Computed values

| formula | symmetry | system | measured | functional | remark | result |
|---|---|---|---|---|---|---|
| ordered Ge<sub>2.5</sub>Sn<sub>0.5</sub>N<sub>4</sub> | Pm | - | - | PET-MAD-S 1.6 (machine-learned potential) | - | bulk modulus 156 GPa |
| digold trioxide | Fdd2 | - | - | GGA-PBEsol | - | effective mass of electrons 0.93 m0 |
| zirconium oxide | I4<sub>1</sub>/amd | using the TiO<sub>2</sub> cell parameters | unstrained ZrO2 (phase not stated): static permittivity = 24 | GGA-PBE | - | static dielectric constant ε<sub>0</sub> 23 |
| cubic dimagnesium germanide | - | external pressure of 1 GPa | Mg2Ge (CaF2 type, Fm-3m) at ambient pressure: electron mass = 0.18 m_e (lowest conduction subband at X) | r2SCAN+rVV10 | - | effective mass of electrons 0.24 m0 |
| ordered Ge<sub>0.375</sub>Si<sub>0.625</sub> | R3m | - | - | GFN1-xTB (tight binding) | - | V/N 23 A^3/atom |
| rock salt hafnium(IV) carbide | - | +1.5% axial strain in the [001] direction | - | GGA-PBEsol | - | lowest optical phonon frequency at Γ (imaginary shown as negative) 410.9 cm-1 |
| Fe<sub>3</sub>RhN | Pm-3m | - | - | GGA-PBE | doubtful | V/N 11 A^3/atom |
| zirconium(IV) silicate | I4<sub>1</sub>/a | using the ZrGeO<sub>4</sub> cell parameters | unstrained ZrSiO4 (zircon, I41/amd): static permittivity = 12 (ceramic, approximate value) | GGA-PBEsol | - | static dielectric constant ε<sub>0</sub> 18 |
| TiMoTe<sub>4</sub> | C2/m | - | - | LDA | - | DOS within ~0.4 eV of E<sub>F</sub> 0.727 states/eV per atom |
| NaGaSe<sub>2</sub> | I4/mcm | - | - | GGA-PBE | - | effective mass of electrons 0.35 m0 |
| Na<sub>2</sub>PNO<sub>6</sub> | Pm | - | - | AM05 | - | ΔE<sub>f</sub> -1.5 eV atom⁻¹ |
| LiInS2 | P3m1 | - | - | LDA | - | effective mass of electrons 0.16 m0 |